Calculations on MgZrIn6 (P4/mmm) with r2SCAN meta-GGA yield an interband ε_2 at 0.5 eV of 131, an interband ε_2 at 0.75 eV of 102, an interband ε_2 at 1 eV of 63, an interband ε_2 at 1.25 eV of 54, an interband ε_2 at 1.5 eV of 43 and an interband ε_2 at 2 eV of 28.
With r2SCAN+rVV10, we obtain for CaLa2ZnN (No. 123) an interband ε_2 at 3 eV of 6.1 and an interband ε_2 at 5 eV of 6.2.
Calculations on ZrRu3Ga2 (No. 164) with r2SCAN meta-GGA yield an interband ε_2 at 3 eV of 19 and an interband ε_2 at 5 eV of 14.
With r2SCAN meta-GGA, we obtain for Pd3Zn (No. 139) an interband ε_2 at 0.5 eV of 71, an interband ε_2 at 0.75 eV of 53, an interband ε_2 at 1 eV of 56, an interband ε_2 at 1.25 eV of 48, an interband ε_2 at 1.5 eV of 29 and an interband ε_2 at 2 eV of 20.
With r2SCAN meta-GGA, we obtain for Sc2RhZn (No. 51) an interband ε_2 at 0.5 eV of 66, an interband ε_2 at 0.75 eV of 41, an interband ε_2 at 1 eV of 31, an interband ε_2 at 1.25 eV of 24, an interband ε_2 at 1.5 eV of 19 and an interband ε_2 at 2 eV of 12.
With r2SCAN meta-GGA, we obtain for Pd2AuBi2 (No. 12) an interband ε_2 at 3 eV of 15 and an interband ε_2 at 5 eV of 6.4.
With r2SCAN meta-GGA, we obtain for HfNb2Ga (No. 63) an interband ε_2 at 0.5 eV of 82, an interband ε_2 at 0.75 eV of 66, an interband ε_2 at 1 eV of 45, an interband ε_2 at 1.25 eV of 33, an interband ε_2 at 1.5 eV of 30 and an interband ε_2 at 2 eV of 23.
Calculations on Ni2CuIn (No. 139) with r2SCAN meta-GGA yield an interband ε_2 at 0.5 eV of 18, an interband ε_2 at 0.75 eV of 26, an interband ε_2 at 1 eV of 27, an interband ε_2 at 1.25 eV of 24, an interband ε_2 at 1.5 eV of 19 and an interband ε_2 at 2 eV of 12.
With r2SCAN meta-GGA, we obtain for Ta3C2 (No. 164) an interband ε_2 at 0.5 eV of 32, an interband ε_2 at 0.75 eV of 45, an interband ε_2 at 1 eV of 37, an interband ε_2 at 1.25 eV of 26, an interband ε_2 at 1.5 eV of 26 and an interband ε_2 at 2 eV of 20.
With r2SCAN meta-GGA, we obtain for B2 YbAg an interband ε_2 at 0.5 eV of 96, an interband ε_2 at 0.75 eV of 53, an interband ε_2 at 1 eV of 15, an interband ε_2 at 1.25 eV of 11, an interband ε_2 at 1.5 eV of 7.7 and an interband ε_2 at 2 eV of 7.8.
Calculations on La4RhTe2Se (No. 10) with r2SCAN+rVV10 yield an interband ε_2 at 3 eV of 8.1 and an interband ε_2 at 5 eV of 9.6.
Calculations on Pt2AgZn3 (No. 123) with r2SCAN meta-GGA yield an interband ε_2 at 3 eV of 9.5 and an interband ε_2 at 5 eV of 6.8.
With r2SCAN meta-GGA, we obtain for CaAgSn3 (Cmmm) an interband ε_2 at 3 eV of 12 and an interband ε_2 at 5 eV of 5.4.
With r2SCAN meta-GGA, we obtain for W2Ga5 (No. 127) an interband ε_2 at 3 eV of 16 and an interband ε_2 at 5 eV of 19.
Calculations on Y3AuGa3 (C2/m) with r2SCAN meta-GGA yield an interband ε_2 at 3 eV of 9.8 and an interband ε_2 at 5 eV of 9.8.
Calculations on TiFe2Ni9 (P4/mmm) with r2SCAN meta-GGA yield an interband ε_2 at 0.5 eV of 48, an interband ε_2 at 0.75 eV of 50, an interband ε_2 at 1 eV of 56, an interband ε_2 at 1.25 eV of 67, an interband ε_2 at 1.5 eV of 49 and an interband ε_2 at 2 eV of 36.